Calculated properties

Compound  Symmetry  System  Functional  Remark  Result
BN  F4̄3m  substitutional copper on the boron site, charge 0, spin 1, about C2v symmetry, nucleus: N with 3 B at 1.49 to 1.53 Å and 1 Cu at 1.79 Å, 1.79 Å from the atom with the most spin, mean of 2 alike  PBEsol on HSE06 geometries  -  ¹⁴N isotropic hyperfine coupling constant 1.49 MHz; ¹⁴N anisotropic hyperfine constant b (A∥ = a + 2b) 3.24 MHz; ¹⁴N nuclear quadrupole coupling constant -1.42 MHz; site spin magnetisation (Voronoi-cell integration) 0.132 electrons
hexagonal GaN  -  gallium-site gold (Au_Ga), charge 0, spin 1, about Cs symmetry, nucleus: N with 3 Ga at 1.88 to 1.93 Å and 1 Au at 2.12 Å, 2.12 Å from the atom with the most spin, mean of 2 alike  PBEsol on HSE06 geometries  the ground state is unsure  ¹⁴N isotropic hyperfine coupling constant 2.58 MHz; ¹⁴N anisotropic hyperfine constant b (A∥ = a + 2b) 2.78 MHz; ¹⁴N nuclear quadrupole coupling constant 0.76 MHz; site spin magnetisation (Voronoi-cell integration) 0.162 electrons
β-Si3N4  -  silicon-site cadmium (Cd_Si), charge -1, spin 1/2, about Cs symmetry, nucleus: N with 3 Si at 1.72 to 1.74 Å, 2.73 Å from the atom with the most spin, mean of 2 alike  DD-PBE0 on HSE06 geometries  -  ¹⁴N isotropic hyperfine coupling constant 1.59 MHz; ¹⁴N anisotropic hyperfine constant b (A∥ = a + 2b) 1.54 MHz; ¹⁴N nuclear quadrupole coupling constant -2.31 MHz; site spin magnetisation (Voronoi-cell integration) 0.023 electrons
wurtzite AlN  P63mc  Si on Al's site next to interstitial N, charge -1, spin 1/2, about C1 symmetry, nucleus: N with 1 Si at 1.82 Å and 3 Al at 1.89 to 1.90 Å, 1.82 Å from the atom with the most spin, mean of 2 alike  r²SCAN on HSE06 geometries  this charge is never the stable one; in a test radical the isotropic part was over 25% off the all-electron value  ¹⁴N isotropic hyperfine coupling constant 48.0 MHz; ¹⁴N anisotropic hyperfine constant b (A∥ = a + 2b) 3.17 MHz
α-quartz SiO2  P3_221  sodium–nitrogen complex (Na_i–N_O), charge -1, spin 1/2, about C1 symmetry, nucleus: N with 2 Si at 1.62 to 1.63 Å and 1 Na at 2.28 Å, part of the defect, 4.49 Å from the atom with the most spin  PBEsol on HSE06 geometries  this charge is never the stable one  ¹⁴N isotropic hyperfine coupling constant 1.58 MHz; ¹⁴N anisotropic hyperfine constant b (A∥ = a + 2b) 0.21 MHz; ¹⁴N nuclear quadrupole coupling constant 1.18 MHz; site spin magnetisation (Voronoi-cell integration) 0.004 electrons